DFT results

With CCSD(T)//ωB97X-D3(BJ), we obtain for dissociative ionization of gas-phase IrBr4 by electron impact to give IrBr3⁺ + Br + 2e⁻ (remark: not checked against measurements; a ground state's spin is unsure) a thermodynamic threshold (T = 0 K) of 10.89 eV.
Calculations on Dy-doped monoclinic HfO2 (P21/c) with Dy on 6.25% of cation sites and charge-compensating vacancies on 1.56% of O sites (fully relaxed Hf30Dy2O63 supercell, one special quasi-random structure) with r2SCAN+rVV10 (remark: not checked against measurements) yield a min(apc, bpc, cpc) of 5.130 Å, an intermediate pseudocubic lattice parameter of 5.189 Å and a longest edge of the pseudocubic cell of 5.294 Å.
With r2SCAN on HSE06 geometries, we obtain for an O vacancy adjacent to a Mg dopant on a Si site in α-quartz silicon(IV) oxide in P3221 (charge -1, spin 1/2, about C1 symmetry, nucleus: Si with 3 O at 1.61 to 1.62 Å, with the most spin) a Voronoi spin population of the atom of 0.646 electrons.
Calculations on the reaction Mo(NtBu)2(NMe2)* + H2 → MoH(NtBu)(NHtBu)(NMe2)* on AlN(0001), with NH2 on three in four of the top Al atoms and NH3 on the rest, carrying the product of N-H* + Mo(NtBu)2(NMe2)2 → N-Mo(NtBu)2(NMe2)* + HNMe2 (at a gas pressure of 10 Pa, in a 1.00 nm² simulation cell) with transition-state theory on rev-vdW-DF2//r2SCAN+rVV10 (remark: not checked against measurements; the polar slab has an unscreened field; the precursor's own reaction is doubtful; with estimated vibrations) yield a log10 k_fwd (k_fwd in s⁻¹, adsorbed reactant) at 250 °C of -7.7.
With r2SCAN+rVV10, we obtain for a substrate-free ZrO2 film with a thickness of 6 cation layers, cut parallel to the (001) plane of the polar Pca21 crystal (bulk P ∥ c, 3 H2O/face taken up in a 27 Å² cell, P+ and P− faces as cut) (remark: not checked against measurements; the film left that phase as it relaxed, and what it became depends on the search) a percent change in the distance between cation planes 1 and 2 with respect to the bulk (counting from the positively polarized surface) of 9.2 %, a percent change in the distance between cation planes 2 and 3 with respect to the bulk (counting from the positively polarized surface) of -7.1 %, a percent change in the distance between cation planes 3 and 4 with respect to the bulk (counting from the positively polarized surface) of 10.4 %, a percent change in the distance between cation planes 4 and 5 with respect to the bulk (counting from the positively polarized surface) of -7.0 % and a percent change in the distance between cation planes 5 and 6 with respect to the bulk (counting from the positively polarized surface) of 9.1 %.
With r²SCAN, we obtain for substitutional hydrogen on an oxygen site, H_O, in amorphous indium gallium zinc oxide (In:Ga:Zn = 1:2:1) (q = -1, d(H–Zn) = 1.54 Å, d(H–Ga) = 1.74 Å, d_min(H···O) = 2.28 Å) (remark: a learned potential made the glass; this method's wavenumbers just missed their lab check) a highest harmonic vibrational frequency of H of 1933 cm^-1 and a Bader charge of H of -0.39 e.
With HSE06 on r2SCAN+rVV10 geometries, we obtain for GaN (wurtzite), Ge content 18.8% of cation sites, compensating cation vacancies 6.25% of cation sites (fully relaxed Ga36Ge9N48 supercell, one special quasi-random structure) (remark: this method missed its lab check) a calculated bandgap (counting any defect levels) of 2.5 eV.
Calculations on a N interstitial adjacent to a substitutional As dopant in elemental silicon (charge 0, atom: Si with 3 Si at 2.35 to 2.37 Å and 1 As at 2.42 Å, 2.4 Å from the defect) with PBEsol ΔSCF on r2SCAN geometries (remark: such values missed their lab check; one k-point can split like atoms by about 0.3 eV; the frozen core may make Si's shifts 10 to 20% too large) yield a Si 2p core-level shift (CLS) referenced to the ideal bulk crystal of 0.32 eV.
With ωB97M-V/SMD//B3LYP-D4, we obtain for the cleavage of the Si-O bond in the hydrogen silsesquioxane model cluster SiH(OSiH3)2-OSiH3 by aqueous H3PO4 (1 M etchant, 3 more waters treated explicitly, associative channel) (remark: this method missed its lab check; in ωB97M-V/SMD it lies below a neighboring minimum, so is no barrier from that side) a free energy of the second transition state (Si–O bond breaking and hydrogen transfer) with respect to the isolated reactants at 25 °C of 67.6 kJ/mol.
With CCSD(T)//ωB97X-D3(BJ), we obtain for the gas-phase dissociation RuCl3(OH) → RuCl2(OH) + Cl (remark: not checked against measurements; some of this molecule's thresholds have a large triples correction; a ground state's spin is unsure) a bond dissociation energy (BDE) at 0 K of 2.54 eV.
Calculations on a Zn atom (bonded to 4 O; 3.24 Å from the defect) at an O vacancy holding one H (charge -1; as H on metal; the missing O was bonded to 3 In and 1 Ga; nearest metals Ga at 1.5 Å, Zn at 1.9 Å, Ga at 2.2 Å, Zn at 3.2 Å and Ga at 3.3 Å) in amorphous InGaZnO4 (a-InGaZnO4) with r²SCAN (remark: not checked against measurements; a learned potential made the glass; metals trap two of the electrons, and in HSE06 such forms are almost never as stable as charge +1; without the cell's charged background, about 0.2 eV higher per unit of positive charge; with the core hole its sign may differ) yield an initial-state Zn 1s core-level shift (CLS) from the mean Zn binding energy in the defect-free film of 0.59 eV and a Zn 1s BE shift (initial state only, same atom, defective minus pristine) of -0.15 eV.
Calculations on Hf0.5Zr0.5O2 in the tetragonal P42/nmc structure with Dy replacing 18.8% of the cations, charge-balanced by vacancies on 4.69% of the O sites (fully relaxed Hf13Zr13Dy6O61 supercell, one special quasi-random structure) with r2SCAN+rVV10 (remark: the tetragonal cell is distorted, and is tetragonal only on average; nearer to cubic than to tetragonal) yield a mean BEC of Dy of 3.99 e, a mean BEC of Hf of 5.25 e, a mean BEC of Zr of 5.34 e and a mean BEC of O of -2.65 e.
With B2GP-PLYP-D3(BJ)//ωB97X-D3(BJ), we obtain for the ReOCl2 + O channel of gas-phase ReO2Cl2 dissociation (remark: not checked against measurements) a bond dissociation energy (BDE) at 0 K of 5.86 eV.
Calculations on an O atom (bonded to 3 In and 1 Zn; 2.60 Å from the defect) at interstitial H (charge -1; as H on metal; nearest metals In at 1.8 Å, In at 2.1 Å, Zn at 2.2 Å, Zn at 2.8 Å and Ga at 3.0 Å) in amorphous In-Ga-Zn-O (In:Ga:Zn = 4:1:1) with r²SCAN (remark: such values missed their lab check; a learned potential made the glass; the structure isn't a minimum in HSE06; usually not the lowest form at this charge) yield a ¹⁷O C_Q of -3.62 MHz and an EFG asymmetry parameter η of 0.59.
With r2SCAN+rVV10, we obtain for the etch step (*Si)2Ge(OH)2 + H2O(g) + H2O(g) → (*Si)Ge(OH)3 + *SiH + H2O(g) (H2O breaking the Ge-Si back bond, with a second H2O as the proton's relay; once the site has reacted with 1 H2O) on H-covered Si0.5Ge0.5(100) surface (2×1, 1 H on each dimer atom) (Ge site with initial bond lengths Ge-O 1.79, 1.81 Å and Ge-Si 2.40, 2.41 Å, breaking the 2.40 Å bond, 1.22 nm² cell) (remark: this method missed its lab check on barriers; one random arrangement of the alloy) an activation energy Ea with respect to the adsorbed reactant state of 2.25 eV, a TS energy relative to isolated reactants of 1.13 eV and a reverse barrier height measured from the adsorbed product state of 1.61 eV.
Calculations on a C atom (bonded to 3 C at 1.57 to 1.58 Å; 0.0 Å from the defect's centre; 1.1 Å into the 4H-SiC from the interface at the Si face (0001) of 4H-SiC) at a C dangling bond (backed by three C, a C on a Si site of the top layer) (charge 0; spin moment 1 μB; 1.1 Å into the 4H-SiC from the interface at the Si face (0001) of 4H-SiC) in a stack of model 4 of SiO2 on polar 4H-SiC surfaces with HSE06 ΔSCF (remark: atoms' shifts narrowly missed their lab check; one small model of the interface; the mean of any spin-split line) yield a C 1s binding energy shift with respect to the average in the interior of defect-free 4H-SiC of 2.40 eV.
With r2SCAN+rVV10, we obtain for initially bare CoSi2(111), ending in a Si-Co-Si trilayer, after adsorbing 8.2 H per nm² (cell area 1.10 nm²) a mean Bader charge (added H bonded to 1 Co and 1 Si) of -0.45 e, a mean H-Co bond length (added H bonded to 1 Co and 1 Si) of 1.581 Å and a mean H-Si bond length (added H bonded to 1 Co and 1 Si) of 1.716 Å.
With ωB97M-V/C-PCM//B3LYP-D4, we obtain for H3PO4-assisted hydrolysis of the Si–N bond in the silicon nitride cluster model Si(NH2)F2-N(SiH3)2 in aqueous solution (1 M etchant, 3 more waters treated explicitly, associative channel) (remark: this method missed its lab check; the change with temperature is unreliable; probably overstates the barrier, as another protonated group would leave first; ωB97M-V's Si-N barriers are far below those from measured etch rates) a log10 of the reaction rate per bond in 1/s from the Eyring equation at 80 °C with 1 M etchant of 1.7 and a log10 of the reaction rate per bond in 1/s from the Eyring equation at 160 °C with 1 M etchant of 3.1.
With HSE06 on r2SCAN+rVV10 geometries, we obtain for a 4 ML MoSe2 film with layer sequence (AbA)(BcB)(CaC)(AcA) (stacking sequence read from the bottom up, capital letters denote anions) (remark: not checked against measurements) a fraction of the CBM state localized on layer 1 from the bottom of 23 %, a fraction of the CBM state localized on layer 2 from the bottom of 39 %, a fraction of the CBM state localized on layer 3 from the bottom of 28 % and a fraction of the CBM state localized on layer 4 from the bottom of 11 %.
Calculations on the He + Re system (two neutral atoms in free space) (state: lowest found, energy reference: free atoms) with scalar-relativistic ωB97M-V (remark: not checked against measurements) yield an interaction energy ΔE_int at 0.1 Å of 9245.7 eV, an interaction energy ΔE_int at 0.125 Å of 6319.1 eV, an interaction energy ΔE_int at 0.15 Å of 4514.4 eV, an interaction energy ΔE_int at 0.2 Å of 2501.3 eV, an interaction energy ΔE_int at 0.25 Å of 1518.4 eV and an interaction energy ΔE_int at 0.3 Å of 992.6 eV.
With harmonic transition-state theory on optB88-vdW//rev-vdW-DF2, we obtain for the reaction SiClOC(CH3)(CHC(CH3)(O))* → acac* + SiCl* on Ni/Si-terminated NiSi(010) (axes b < a < c) (acac: acetylacetonate) (remark: the same calculation in rev-vdW-DF2 missed its lab check on barriers) a log10 kf(200 °C) in s⁻¹ of 10.2, a log10 kf(300 °C) in s⁻¹ of 10.8, a log10 kf(400 °C) in s⁻¹ of 11.2 and a 300 °C reverse rate constant per site at unit coverages, log10(k/s⁻¹) of 8.1.
With CCSD(T)//ωB97X-D3(BJ), we obtain for the polar dissociation of an isolated WS2 molecule to WS⁺ and S⁻ by electron impact (remark: not checked against measurements; a ground state's spin is unsure) a thermodynamic threshold (T = 0 K) of 10.57 eV.
With r2SCAN+SOC, we obtain for CsCl-type ScCu (remark: not checked against measurements) a total Fermi surface area, summed over both spins of 32.7 Å⁻², a mean Fermi velocity vF of 5.86 ×10⁵ m/s and a DOS at EF of 0.618 states/(eV atom).
With r2SCAN+rVV10, we obtain for an unsupported ultrathin film of rutile-phase GeO2 (P42/mnm) consisting of 6 cation planes parallel to (101) (2×1 supercell, 5 H2O adsorbed on each surface per 46 Å² cell) (remark: not checked against measurements) a surface excess stress parallel to the cell edge of length 8.81 Å (positive values indicate tension) of -1.80 N/m, a transverse surface stress (90° to the 8.81 Å cell axis, tensile > 0) of -2.20 N/m and a magnitude of the surface stress fxy (x along the 8.81 Å cell edge) of 0.28 N/m.
Calculations on an ordered monolayer of the thiol C4H10S (R-SH → RS* + ½ H2, R = butyl) on clean Ir(111) (packing density 3.93 molecules/nm², 1 per supercell) with rev-vdW-DF2 (remark: not checked against measurements) yield a substrate work function before coating of 5.77 eV.
With scalar-relativistic MP2, we obtain for the Rb + Bi system (two neutral atoms in free space) (vs. Ecm, classical scattering on the repulsive part of V(r), lowest state found) (remark: not checked against measurements) a momentum-transfer cross section at 100 eV of 5.89 Å², a momentum-transfer cross section at 300 eV of 3.66 Å², a momentum-transfer cross section at 1000 eV of 2.05 Å² and a momentum-transfer cross section at 3000 eV of 1.11 Å².
With ωB97M-V//ωB97X-D3(BJ), we obtain for gaseous CoCl2(OH) (name: dichloro(hydroxo)cobalt) (remark: not checked against measurements) a vertical ionisation energy (VIE) of 11.13 eV, a vertical electron affinity (VEA) of 3.60 eV and an adiabatic electron affinity (EA_a) of 3.97 eV.
Calculations on the reaction O-H* + Mo(NtBu)2(NMe2)2 → O-Mo(NtBu)(NHtBu)(NMe2)2* (Mo(NtBu)2(NMe2)2 = bis(tert-butylimido)bis(dimethylamido)molybdenum) on amorphous Ta2O5 surface bearing 4.7 OH groups per nm² (supercell area of 1.27 nm²) with ωB97M-V//r2SCAN+rVV10 (remark: r2SCAN+rVV10 missed its lab check on barriers; crowded by its periodic images; one patch of a glass that a learned potential made; the slab has a lower form) yield an ETS relative to the separated reactants of -1.13 eV.
With RPBE//rev-vdW-DF2, we obtain for the elementary step C2H6* → 2CH3* on the Ru(10-11) surface (remark: only an estimate, as no saddle converged) an Ea,app (from the gas-phase reactant) of 2.30 eV.
With r2SCAN-D4/SMD//B3LYP-D4 with no outer waters, we obtain for the aqueous conversion of [Bi(H2O)8]³⁺ (square antiprismatic, singlet) to [Bi(H2O)9]³⁺ (tricapped trigonal prismatic, singlet) (liquid water as the balancing species) (remark: not checked against measurements) a ΔG° at 25 °C of 0.2 kJ/mol.
With r2SCAN-D4//ωB97X-D3(BJ), we obtain for gaseous InMe(AsH3) (name: (arsine)(methyl)indium) (remark: not checked against measurements; more diffuse functions might bind the anion more) an adiabatic electron affinity (EA_a) of 0.35 eV and a vertical detachment energy of the anion of 0.40 eV.
With HSE06, we obtain for a Bi dopant on a Ga site in β-gallium sesquioxide in C2/m (ground-state configuration in each charge state) (remark: not checked against measurements) a minimum principal component of the elastic dipole tensor, charge state +2, Fermi level at the valence band maximum (positive for expansion) of 9.6 eV, an intermediate principal value of the force dipole tensor (elastic dipole, positive for dilation of the crystal) in the +2 charge state, EF at the valence band top of 13.1 eV and a largest eigenvalue of the defect force-dipole tensor at charge +2, with the Fermi level at the valence band edge (positive when the defect expands the lattice) of 14.3 eV.